compound & space group & theory & energy relative to the Pm phase [meV atom⁻¹] & G$_{VRH}$ [GPa] & E$_{Hill}$ [GPa] & Poisson's ratio (Hill) \\
\hline
Bi$_{2}$Se$_{2}$Te & R3m, rhombohedral & DFT-LDA & -30.28 & 26.90 & 67.16 & 0.248 \\